Simulation summary

Experiment gives SiC (phase not stated) an ionisation energy of 6.46 eV (p-type; sum of electron affinity and band gap). HSE06 hybrid DFT predicts that the (10-10) face of wurtzite SiC (terminated by SiC over SiC, from the bulk band edges) has an E_vac − E_VBM of 6.13 eV.
HSE06 hybrid DFT gives the (N(O) + Vac(Ga)) complex in β-Ga2O3 (remark: N_O–v_Ga(-4) may not be converged; N_O–v_Ga can rearrange into a lower defect) a total magnetic moment in charge state -4 of 0 μ_B.